crystal; space group; case; experiment; theory; remark; result
cadmium aluminate; R3m; -; -; SevenNet-0 (machine-learned potential); -; lowest zone-centre optic mode frequency (negative when imaginary) -35.34 cm⁻¹
In6GaN7; R3; -; -; SevenNet-l3i5+D3(BJ) (machine-learned potential); -; lowest zone-centre optic mode frequency (negative when imaginary) 101.6 cm⁻¹
HfNa2Cl4Br2; C2/m; -; -; PET-OMat-S (machine-learned potential); -; lowest zone-centre optic mode frequency (negative when imaginary) -30.79 cm⁻¹
SnCd6SiNF; F-43m; -; -; PBEsol; -; lowest zone-centre optic mode frequency (negative when imaginary) -85.27 cm⁻¹
TaPb2AlO6; Fm-3m; -; -; r2SCAN; -; lowest zone-centre optic mode frequency (negative when imaginary) 13.47 cm⁻¹
PAt3; R-3; -; -; PET-MAD-S 1.6+D3(BJ) (machine-learned potential); doubtful: it relaxed to a cell whose proportions differ from the given one's by over 8%; lowest zone-centre optic mode frequency (negative when imaginary) 25.07 cm⁻¹
beryllia; P42/mnm; under biaxial strain of +1% in the (001) plane, other dimensions fixed; "unstrained BeO (bromellite, P63mc): size of the birefringence 0.015 (at 589 nm); unstrained BeO (hexagonal, P63mc): refractive index 1.72 (at 589 nm); unstrained BeO (wurtzite, P63mc): electronic permittivity 3"; PBEsol; -; "lowest zone-centre optic mode frequency (negative when imaginary) 186.8 cm⁻¹; ε_∞ (isotropic average) 3.047; long-wavelength refractive index n_∞ averaged over polarisation directions 1.746; birefringence Δn (n_e − n_o) -0.018"
Al3Pd5; Cmmm; -; -; PET-MAD-S 1.6 (machine-learned potential); -; lowest zone-centre optic mode frequency (negative when imaginary) 26.85 cm⁻¹
SrPbH6; R-3; -; -; PET-MAD-S 1.6 (machine-learned potential); -; lowest zone-centre optic mode frequency (negative when imaginary) 99.77 cm⁻¹
SbScO3; R3m; -; -; MACE-MPA-0 (machine-learned potential); -; lowest zone-centre optic mode frequency (negative when imaginary) 182.2 cm⁻¹
PtCaSi3; Cmmm; -; -; PBEsol; -; lowest zone-centre optic mode frequency (negative when imaginary) -92.91 cm⁻¹
C23H12F3NO6Te4; P-1; -; -; rVV10; -; lowest zone-centre optic mode frequency (negative when imaginary) 22.31 cm⁻¹